Within r²SCAN, the (010) face of Hf₂NbMo₂C₄H (C2/m, no. 12) (remark: on (010), N next to Hf, H to Mo) is found to have an energy of NH3's fragments side by side in r2SCAN of -0.62 eV.